Na₂CdSe₂ in Pbcn, No. 60
functional: r2SCAN+rVV10
density: 3.98 g/cc
energy above the convex hull of competing phases: 33 meV/atom
cohesive energy: 2.84 eV atom⁻¹